Simulation summary

An O atom (bonded to 2 In, 1 Ga and 1 Zn; 3.08 Å from the defect) at an O vacancy holding two H (charge +2; as one H on metal and a hydroxyl; the missing O was bonded to 2 Ga and 1 Zn; nearest metals Ga at 1.8 Å, Ga at 1.9 Å, Zn at 2.5 Å, Zn at 3.9 Å and Ga at 3.9 Å) in amorphous InGaZnO4 was studied in LAK on r2SCAN geometries (remark: such values missed their lab check; a learned potential made the glass), where its nuclear quadrupole coupling constant C_Q of ¹⁷O equals 2.59 MHz.